DFT results

Compound, Space group, Functional, Result
Ca2Cl2NiO10Te4, "P-1, #2", r²SCAN+U, incompressibility 50 GPa
RhRu3Y2, "R-3m, #166", DFT (r2SCAN), ħω_p 3.63 eV; √⟨v_F²⟩ 3.28 ×10⁵ m/s; ρ·λ 14.1 ×10⁻¹⁶ Ω m²; lowest plasma frequency ωp 2.78 eV; max. plasma freq. 3.99 eV; ρ0λ along the best axis 12.1 ×10⁻¹⁶ Ω m²
KCrSnS4, Pm, DFT (r2SCAN), Cr-projected spin moment magnitude from a calculation with spin-orbit coupling 2.78 Bohr magnetons
InO6ScTe, "P-31c, #163", DFT (r2SCAN), mean atoms-in-molecules (AIM) basin volume for Sc 8.3 Å^3; mean atoms-in-molecules (AIM) basin volume for In 12.0 Å^3; mean atoms-in-molecules (AIM) basin volume for Te 8.4 Å^3; mean atoms-in-molecules (AIM) basin volume for O 13.3 Å^3
Ir3LaMn2, "P6/mmm, #191", DFT (r2SCAN), real permittivity ε′ at 633 nm -6.8; imaginary dielectric function ε2(633 nm) 28
Au2PTl, "I-42d, #122", r²SCAN+rVV10, electron DOS effective mass 1.1 m0; Nc at room temperature 3e+19 cm^-3; gap to the next-higher conduction band 1.03 eV; mh* 0.70 m0; mdh* 3.3 m0; hole effective density of states (Nv) at room temperature 1.5e+20 cm^-3
CoIrMgTi, "F-43m, #216", DFT (r2SCAN), mean atoms-in-molecules (AIM) basin volume for Mg 4.8 Å^3; mean atoms-in-molecules (AIM) basin volume for Ti 9.4 Å^3; mean atoms-in-molecules (AIM) basin volume for Co 15.8 Å^3; mean atoms-in-molecules (AIM) basin volume for Ir 25.9 Å^3
C3CrSc2, "Pbam, #55", DFT (r2SCAN), mean Cr spin moment together with the spin it induces in its surroundings 1.1 Bohr magnetons
CuMnPd2, "P4/mmm, #123", DFT (r2SCAN), volume-normalised absorption cross-section of a small spherical particle in water over 400–700 nm 13 μm²/μm³; volume-normalised absorption cross-section of a small spherical particle in water over 700–1350 nm 5.8 μm²/μm³
CoMnO6W, "P-31c, #163", r²SCAN+U, ΔHf -1.9 eV per atom
MgPd2, "I4/mmm, #139", DFT (r2SCAN), number of electrons in occupied 4d states per Pd atom 9.6; EF-referenced center of mass of the occupied Pd 4d partial DOS -2.61 eV
CaIn4O8Sr, "R3m, #160", DFT (r2SCAN), effective mass of electrons 0.24 m0
In12MgSr3, "P4/mmm, #123", DFT (r2SCAN), incompressibility 31 GPa
PSU2, "R-3m, #166", DFT (r2SCAN), density of states at the Fermi level with spin-orbit coupling 0.52 per eV per atom
Cu2SSe3, "Pm, #6", DFT (r2SCAN), electric field gradient Vzz at S 17.2 ×10²¹ V/m²; ηQ(S) 0.10; absolute value of eQV_zz/h at the sulfur nucleus 28.9 MHz; highest ν_NQR(S) 14.5 MHz
MoNiIr2, I4/mmm, DFT (r2SCAN), "ε″ (interband, 3 eV) 40; ε″ (interband, 5 eV) 8.1"
Fr3NaCl4, Amm2, hybrid DFT (HSE06), calculated electronic band gap 5.6 eV
MgCr2O(PO4)2, Pnma, r²SCAN+U, average Mg Bader charge 1.80 e; average Cr Bader charge 1.94 e; average P Bader charge 3.89 e; average O Bader charge -1.49 e
Fe2Zn3, "I4/mmm, #139", DFT (r2SCAN), ħω_p 6.28 eV; √⟨v_F²⟩ 7.03 ×10⁵ m/s; ρ·λ 10.5 ×10⁻¹⁶ Ω m²; lowest plasma frequency ωp 6.24 eV; max. plasma freq. 6.36 eV; ρ0λ along the best axis 9.76 ×10⁻¹⁶ Ω m²
Br8Ca3In2, "C2/m, #12", hybrid DFT (HSE06), calculated electronic band gap 4.2 eV
AlHgInTe4, "I-4, #82", hybrid DFT (HSE06), calculated smallest direct gap 1.79 eV; calculated Eg^SOC 1.49 eV; calculated smallest direct gap including spin–orbit coupling (SOC) 1.49 eV
O6Pd3Y, "Cmmm, #65", hybrid DFT (HSE06), calculated electronic band gap 0.0 eV
Ga2Sc3Zn7, "R-3m, #166", DFT (r2SCAN), ρλ along the worst axis 16.3 ×10⁻¹⁶ Ω m²
In2MoNi9, "P4/mmm, #123", DFT (r2SCAN), "ε″ (interband, 0.5 eV) 65; ε″ (interband, 0.75 eV) 75; ε″ (interband, 1 eV) 87; ε″ (interband, 1.25 eV) 64; ε″ (interband, 1.5 eV) 43; ε″ (interband, 2 eV) 28"